IrSr3C3P2N [Pm] by DFT (PBEsol) => shear modulus (Hill average) 17.41 GPa, Young's modulus (Hill average) 44.27 GPa, Poisson's ratio (Hill average) 0.272, longitudinal speed of sound in a polycrystal 3.478 km/s, transverse speed of sound in a polycrystal 1.948 km/s
In3Cu3Pd2 [P-62m] by MACE-MPA-0 (machine-learned potential) (remark: doubtful: it relaxed to a cell whose proportions differ from the given one's by over 8%; without LO-TO splitting) => highest zone-center phonon frequency 178 cm⁻¹
ordered Hg0.25Mg0.75S [R3m] by DFT (PBEsol) => elastic constant C13 40.89 GPa, elastic constant C33 91.32 GPa, elastic constant C44 15.14 GPa, Poisson's ratio (Hill average) 0.366, longitudinal speed of sound in a polycrystal 4.765 km/s, transverse speed of sound in a polycrystal 2.188 km/s
FeMnGe2 [Cmmm] by DFT (r2SCAN) => density of states within about 0.4 eV of the Fermi level 0.813 states/eV per atom, spin polarisation near the Fermi level -30.32 %, largest spin moment on one atom 2.629 μB
Al3Cu2Ni [P4/mmm] by DFT (r2SCAN) => calculated band gap 0.00 eV
CoMn4Nb5 [P4/mmm] by PET-OMat-S (machine-learned potential) => lowest optical phonon at the zone centre (negative if imaginary) 54.98 cm⁻¹
LiNbOsSn [F-43m] by DFT (PBEsol) => hole mass (harmonic mean over directions) 0.492 m_e, shear modulus (Hill average) 81.11 GPa, Young's modulus (Hill average) 211.7 GPa, elastic constant C11 253.6 GPa, elastic constant C12 144.7 GPa
SbB2N3 [P63/m] by rVV10 => calculated band gap 0.00 eV
Ga5N4P [R3m] by SOGGA11 => volume 12.9 Å³ per atom
AlGeTaO6 [P42nm] by SevenNet-0 (machine-learned potential) => bulk modulus 210 GPa
chalcopyrite lithium gallium ditelluride [I-42d] by HSE06@PBE => calculated smallest direct gap 2.529 eV [experimental value: band gap = 2.31 eV (chalcopyrite)]
HfTe2 [P63mc], +0.8% biaxial strain in the (0001) plane by DFT (LDA) => density of states within about 0.2 eV of the Fermi level 0.270 states/eV per atom
ZnIr4Ca2Si3 [P-4m2] by DFT (PBEsol) => elastic constant C33 230.6 GPa, elastic constant C44 48.50 GPa, Poisson's ratio (Hill average) 0.345, longitudinal speed of sound in a polycrystal 4.883 km/s, transverse speed of sound in a polycrystal 2.374 km/s, elastic Debye temperature 310.8 K
Pt3Co4Nb2 [P-3m1] by SevenNet-l3i5 (machine-learned potential) (remark: without LO-TO splitting) => highest zone-center phonon frequency 210 cm⁻¹
PtLaSbO6 [P312], under biaxial strain of -0.8% in the (10-10) plane by DFT (PBEsol) => energy relative to the unstrained cell 1.066 meV/atom, mean in-plane stress, positive in tension -1.513 GPa
Al2Li2SeTe3 [C2] by SG4 => mean electron effective mass 0.36 electron masses
NbNi4 [R-3m] by DFT (r2SCAN) => formation energy 0.17 eV per atom
W2C [P-31m], -1% biaxial strain in the (11-20) plane by DFT (r2SCAN) => strain normal to the (11-20) plane 0.894 %
Ga2Zn3Se6 [R3], under biaxial strain of +1% in the (10-10) plane by DFT (LDA) => calculated band gap 1.08 eV
Au3ZrS4 [P-43m] by MS2 => calculated band gap 0.00 eV
BiSc5Te4 [Immm] by SCAN+rVV10 => density of states within about 0.2 eV of the Fermi level 0.646 states/eV per atom
AlScSi2 [P-3m1] by PET-OMat-S (machine-learned potential) => bulk modulus 83 GPa
Mo3Ru3AgAl [Pmm2] by DFT (r2SCAN) => bulk modulus 231 GPa
ZrInAl2 [P4/mmm] by hybrid DFT (HSE06) => volume 18.8 Å³ per atom
alpha-NbO2 [I41/a], at 3 GPa by DFT (r2SCAN) => lowest optical phonon at the zone centre (negative if imaginary) 69.53 cm⁻¹
Ag3V [I4/mmm] by hybrid DFT (HSE06) (remark: not the ground state) => density of states within about 0.2 eV of the Fermi level 0.320 states/eV per atom, spin polarisation near the Fermi level 4.21 %, largest spin moment on one atom 3.086 μB
SnGeSeTe [R3m], +2% biaxial strain in the (10-10) plane, other dimensions held by DFT (PBEsol) (remark: doubtful: the gap is so narrow that the bands may be inverted) => hole mass (harmonic mean over directions) 0.166 m_e
MoCa2SeO8 [I-4], sheared by +1.8% between the [110] and [001] axes by hybrid DFT (HSE06) => calculated smallest direct gap 5.555 eV, energy relative to the unstrained cell 0.246 meV/atom, shear stress 0.631 GPa
cubic perovskite thallium manganese trichloride [Pm-3m] by PBEsol+DMFT => largest lasting moment of a d shell in the paramagnet 4.843 μB, largest instantaneous moment of a d shell 4.858 μB
indium(III) nitride (InN) [P42/mnm], under biaxial strain of -0.5% in the (001) plane by DFT (r2SCAN) => calculated band gap 0.18 eV [experimental value: unstrained InN (phase not stated): band gap = 0.7 eV (approximate, revised value)]
Sb5Se4 [I4/m] by DFT (LDA) (remark: doubtful: it includes the strain energy of another functional's geometry) => formation energy 0.10 eV per atom
krypton (Kr) [Fm-3m], at 1.5 gigapascals by r2SCAN+D3(BJ) => volume 37.2 Å³ per atom